| formula | system | theory | remark | equilibrium charge state for EF = E_VBM of a-InGaZnO4 [e] | equilibrium charge state at EF = EC in a-InGaZnO4 [e] |
|---|---|---|---|---|---|
| interstitial oxygen near the interface between amorphous SiO2 and the underlying amorphous InGaZnO4 | amorphous InGaZnO4 side of interface no. 1, distance 4.7 Å, bonding environment (1 In, 1 O, 1 Zn) for q = +2 and (1 Ga, 1 In, 1 Zn) for q = -2 | HISS | one site in one model; shallow levels aren't counted | 2 | -2 |
| C_O near the a-Al2O3/a-InGaZnO4 interface | 2.8 Å deep in a-InGaZnO4, measured from interface 1 | TASK | one site in one model; shallow levels aren't counted; includes a wider rearrangement of the stack | 6 | 4 |
| C_O near the a-HfO2/a-InGaZnO4 interface | 0.9 Å deep in a-InGaZnO4, measured from interface 1 | r2SCAN | one site in one model; shallow levels aren't counted; includes a wider rearrangement of the stack; its depth differs with its charge | 6 | 4 |